First-principles data

Formula  Symmetry  Case  Method  Remark  Result
Ta2C  P-3m1  Ru migration by the interstitial mechanism  DFT (r2SCAN)  -  Bader charge of Ru (at the transition state) -0.98 e; magnetic moment of Ru (at the transition state) 0.0 μB; relaxation volume (at the transition state) 22.5 Å³; shortest Ru-C distance (at the transition state) 2.02 Å; shortest Ru-Ta distance (at the transition state) 2.15 Å
polar orthorhombic (Pca21) ZrO2 with Sr on 3.12% of the cation sites and compensating vacancies on 1.56% of the O sites  -  (111) film at -3% biaxial strain, one quasi-random Zr31SrO63 cell, single domain, axis 1 the long one and 3 along the polarization as counted from fluorite  DFT-LDA  not checked against measurements  piezoelectric constant e33 -3.56 C/m²; piezoelectric constant e31 -0.94 C/m²; piezoelectric constant e32 -2.68 C/m²; piezoelectric constant e15 -0.06 C/m²; piezoelectric constant e24 0.77 C/m²